Computed values

ScSiGeTaO8 in I-4m2, Zr substituting for Ta, 1 in 4 by SevenNet-l3i5+D3(BJ) (machine-learned potential) -> substitution energy -0.21 eV